## SnPtSe4, two-dimensional crystal, uniaxial ΔL/L_0 = +1.2% along the in-plane direction orthogonal to a shortest lattice vector
PET-OMAD-S+D3(BJ) (machine-learned potential) results
energy relative to the unstrained cell: 1.045 meV/atom
uniaxial stress, positive in tension: 0.708 N/m

## Si5GeN8 (space group Pm), +1.5% uniaxial strain along [100]
DFT (PBEsol) results
longest distance from N to its first shell of neighbours: 1.841 Å
mean transverse strain: -0.414 %

## TiNiAl2 (space group Fm-3m, cubic)
DFT (PBE) results
calculated band gap: 0.00 eV

## Ti2Si3C5 (space group R3m)
DFT-LDA results
calculated band gap: 0.97 eV